trigonal Ag3O in P-31m
functional: r2SCAN
r2SCAN product λ⟨ω²⟩ of EPC constant and mean square phonon frequency: 92 meV²
ω_log (r2SCAN): 16.5 meV

orthorhombic zirconium diarsenide in Pnma
functional: r2SCAN
r2SCAN product λ⟨ω²⟩ of EPC constant and mean square phonon frequency: 66 meV²
ω_log: 18.8 meV

cubic LiCu2Si in Fm-3m
functional: r2SCAN
r2SCAN product λ⟨ω²⟩ of EPC constant and mean square phonon frequency: 194 meV²
ω_log (r2SCAN): 19.4 meV

Sc4Ni2InSi4 in C2/m
functional: r2SCAN
r2SCAN product λ⟨ω²⟩ of EPC constant and mean square phonon frequency: 164 meV²
ω_log (r2SCAN): 21.9 meV
thermodynamic critical field μ₀H_c(T = 0 K): 0 mT

ThCu4Au in F-43m
functional: r2SCAN
r2SCAN product λ⟨ω²⟩ of EPC constant and mean square phonon frequency: 74 meV²
ω_log (r2SCAN): 12.2 meV